Simulation summary

diamond (C), Rh_C center, q = +1; HSE06 hybrid DFT (remark: from a small supercell, whose images affect the defect strongly); distance from Rh to C (the 4 nearest C) 1.81 Å; stretching force constant between Rh and C (the 4 nearest C) 30.9 eV/Å²